At the PBEsol level, AuCu2Pt2Ba [Cccm] shows a volume of 18 Å³/atom.
At the HSE06+BSE level, HfZrO4 [P21] (2 + 2 superlattice) shows a binding energy of the lowest direct exciton of 0.574 eV and a refractive index at 589 nm with excitons of 2.293.
At the r2SCAN0 level, AgCuCs3I [P4/mmm] (1/1 SL) shows a computed band gap of 0.9 eV.
According to PBEsol, PtCo2 [Pnma] has a volume of 12 Å³/atom.
At the rSCAN level, AgLi3H4Se2S2 [P1] (1/1 SL) shows a hole mass (harmonic mean over directions) of 0.897 m_e.
According to HSE06, ordered Co2FeAl0.5Ga0.5 [P4/mmm] (1/1 SL) (remark: doubtful: it includes the strain energy of another functional's geometry) has an energy of formation of -0.4 eV/atom.
According to PET-MAD-S 1.6 (machine-learned potential), YIrAs [I41md] has an energy of formation of -1.1 eV/atom.
At the LDA level, NbHfCS [P-6m2] shows a density of states within about 0.4 eV of the Fermi level of 0.346 states/eV per atom.